PBEsol on rescaled r2SCAN geometries gives a Cl interstitial defect in ruthenium (Ru) [P63/mmc] (preferred site, Cl chemical potential from Cl2(g)) (remark: not checked against measurements; the small cell strains the interstitial, raising its energy) a heat of solution without zero-point correction of 6.63 eV and a ZPE-corrected solution energy (ZPE from r2SCAN) of 6.69 eV. RPBE on r2SCAN geometries gives Sn on W's site in WSi2 [I4/mmm] (remark: not checked against measurements; may not be converged with the cell's size) a dissolution energy of Sn with elemental bulk Sn and W as reference states of 5.86 eV. HSE06 on r2SCAN geometries predicts that an Y atom inserted into amorphous Si4O5N2 (charge state q = 0, lowest-energy site per supercell, averaged over supercells) (remark: not checked against measurements; a learned potential made the glass; an electronic state is unsure) has a formation energy with μ_Y set to the energy of an isolated Y atom of -5.57 eV. r2SCAN+rVV10 predicts that one CO2 molecule in hydrogenated amorphous silicon carbonitride (SiCN:H) with 39% H (modelled as Si36N22C28H54) (at one cell's lowest site, centred 2.13 Å from the nearest atom of the undisturbed glass, closest contact C to H 2.25 Å) (remark: not checked against measurements; the glass is a bond-switching model; for the intact gas, which may also react with the glass) has a solution energy E_sol (gas-phase reference, negative = bound) of -0.39 eV and a solution-energy zero-point correction ΔE_ZPE of 0.03 eV. r²SCAN gives Ru on Ti's site in TiB2 [P6/mmm] (remark: not checked against measurements; may not be converged with the cell's size) a dissolution energy of Ru with elemental bulk Ru and Ti as reference states of 4.09 eV. PBEsol on r2SCAN geometries gives substitutional Ti on the Ta site in ditantalum nitride (Ta2N) [P-31m] (chemical potentials bounded by the elemental phases or spontaneous vacancy formation, competing compounds not considered) (remark: not checked against measurements) a Ti impurity formation energy in the Ta-rich limit, referenced to bulk Ti of -0.88 eV and a Ti impurity formation energy in the N-rich limit, referenced to bulk Ti of -2.46 eV. PBEsol on r2SCAN geometries predicts that an Cu atom inserted into amorphous GeSe2 (q = -1 e, Fermi level in mid-gap, arithmetic mean over the global-minimum sites of the cells) (remark: not checked against measurements; a learned potential made the glass; the guest binds to a flaw of the glass in some cells) has a heat of solution relative to bulk Cu of -0.05 eV and a formation energy with μ_Cu set to the energy of an isolated Cu atom of -4.12 eV. HSE06 on r2SCAN geometries gives a single Sn atom inserted into an amorphous SiN:H network with 20 at.% H (q = +4 e, Fermi level in mid-gap, arithmetic mean over the global-minimum sites of the cells) (remark: not checked against measurements; the glass is a bond-switching model; the guest binds to a flaw of the glass in some cells) a formation energy with μ_Sn set to the energy of an isolated Sn atom of 4.20 eV.